Calculated properties

PtSe, two-dimensional (2D) nanosheet | rev-vdW-DF2 (remark: without LO-TO splitting) | highest zone-center phonon frequency: 207 cm-1
tetragonal BaAl$_4$ [No. 139] | PBE+D3 (remark: without LO-TO splitting) | highest zone-center phonon frequency: 330 cm-1
AsSbSe2Te [R3m] | PBE+D3(BJ) (remark: without LO-TO splitting) | highest zone-center phonon frequency: 208 cm-1
orthorhombic K$_5$RbS$_6$ [No. 38], (100) biaxial strain, ε = -1.5% | PBE (remark: without LO-TO splitting) | highest zone-center phonon frequency: 465 cm-1